Calculated properties

compound  symmetry  system  theory  result  experiment
BaSrTi2O6  Imm2  -  PBEsol  minimum optical phonon frequency ω_min at the Γ point (imaginary modes negative) -43.08 cm^-1; mean high-frequency relative permittivity 6.226; long-wavelength refractive index n_∞ averaged over polarisation directions 2.495  Ba0.5Sr0.5TiO3 (alloy, Pm-3m): electronic permittivity = 5.37 (298 K, square of refractive index, film deposited at 0% OMR, refractive index squared), refractive index = 2.37 (film, at 600 nm, 298 K)
ordered IrGe0.25Si0.75  R3  -  PET-OMat-S (machine-learned potential)  minimum optical phonon frequency ω_min at the Γ point (imaginary modes negative) 95.88 cm^-1  -
Pb2GeSiO8  Cmm2  -  MACE-MPA-0 (machine-learned potential)  minimum optical phonon frequency ω_min at the Γ point (imaginary modes negative) 78.26 cm^-1  -
wurtzite CdSe  P63mc  +1% uniaxial strain along [0001], other dimensions held  PET-OMat-S+D3(BJ) (machine-learned potential)  minimum optical phonon frequency ω_min at the Γ point (imaginary modes negative) 33.48 cm^-1  -
Al2PAs  R3m  -1.5% uniaxial strain along [11-20]  GFN1-xTB (tight binding)  minimum optical phonon frequency ω_min at the Γ point (imaginary modes negative) 64.35 cm^-1  -
HfO2  P3121  -  LDA  minimum optical phonon frequency ω_min at the Γ point (imaginary modes negative) 23.08 cm^-1; mean high-frequency relative permittivity 2.713; long-wavelength refractive index n_∞ averaged over polarisation directions 1.647; optical birefringence (extraordinary minus ordinary) 0.022  HfO2 (phase not stated): electronic permittivity = 4 (from refractive index squared), refractive index = 1.95 (infrared)
A-type Y2O3  P-3m1  +2% biaxial strain in the (10-10) plane, other dimensions held  CHGNet 0.3.0 (machine-learned potential)  minimum optical phonon frequency ω_min at the Γ point (imaginary modes negative) 114.1 cm^-1  -
2H-CuGaO2  P63/mmc  -  PBEsol  minimum optical phonon frequency ω_min at the Γ point (imaginary modes negative) 54.26 cm^-1; mean high-frequency relative permittivity 5.931; long-wavelength refractive index n_∞ averaged over polarisation directions 2.435  -
LiPb  Fd-3m  -  optB86b-vdW  minimum optical phonon frequency ω_min at the Γ point (imaginary modes negative) 78.43 cm^-1  -
CrN  P-6m2  -  SevenNet-l3i5 (machine-learned potential)  minimum optical phonon frequency ω_min at the Γ point (imaginary modes negative) 349.3 cm^-1  -
Hf3Nb2WN6  Cmmm  -  PET-OMat-S (machine-learned potential)  minimum optical phonon frequency ω_min at the Γ point (imaginary modes negative) -196.6 cm^-1  -
ordered Sn0.5Si0.5S2  P-4m2  -  SevenNet-l3i5+D3(BJ) (machine-learned potential)  minimum optical phonon frequency ω_min at the Γ point (imaginary modes negative) 23.55 cm^-1  -